First-principles data

With PBE, we obtain for Mo3Ni2 in C2/m, No. 12 a mean distance from Mo to its 8 nearest neighbours of 2.630 Å. With AM05, we obtain for a substitutional Ga impurity at the Si site in MoGeSi in I4mm, No. 107 (site fraction 1/9) (remark: doubtful) a density of states within about 0.4 eV of the Fermi level of 0.206 states/eV per atom.